Simulation summary

[HSE06 hybrid DFT] CsGaTe2 [No. 40], +0.75% shear deformation between [100] and [001]: average electron effective mass = 0.74 m₀
[TASK] C3H6N8O6 [No. 2], under an applied pressure of 2 GPa (remark: doubtful): average electron effective mass = 9.14 m₀
[DFT-LDA] LiGaSe2 (lithium gallium diselenide) [No. 72]: average electron effective mass = 0.39 m₀
[r2SCAN+rVV10] PdS2F2 [No. 2]: average electron effective mass = 0.70 m₀
[TASK] IrAuS4 [No. 10]: average electron effective mass = 0.48 m₀
[r2SCAN+D3(BJ)] In2Se5 [No. 9], -3% [100] uniaxial strain, lateral dimensions fixed: average electron effective mass = 0.33 m₀
[r2SCAN meta-GGA] Na3VTe4 [No. 217]: average electron effective mass = 0.46 m₀
[DFT (PBEsol)] SrZrF6 (strontium hexafluorozirconate) [No. 225], at the lattice parameters of SrTiF6 (remark: doubtful): average electron effective mass = 2.59 m₀
[TASK] AgAlGeS4 [I-4] (remark: doubtful): average electron effective mass = 1.42 m₀
[HISS] C8H5ClN4 [No. 2]: average electron effective mass = 1.92 m₀
[WC] Cs2PbZn2S4 [No. 12]: average electron effective mass = 0.50 m₀
[mBJ] Ag2MgSnSTe3 [No. 9]: average electron effective mass = 0.25 m₀
[DFT-LDA] SnPt3S8 [No. 12], +2.4% biaxial strain parallel to (100), zero out-of-plane strain: average electron effective mass = 0.41 m₀
[DFT-LDA] 3R-molybdenum(IV) selenide, +2% [0001] uniaxial strain, lateral dimensions fixed: average electron effective mass = 0.58 m₀ [measured: MoSe2 (P63/mmc): electron mass 0.8 m_e (monolayer)]
[rVV10] C12H4F4Br2O2 [No. 2] (remark: doubtful): average electron effective mass = 2.04 m₀
[DFT-LDA] CaInAlSe4 [No. 82], -1% equibiaxial strain in (100): average electron effective mass = 0.27 m₀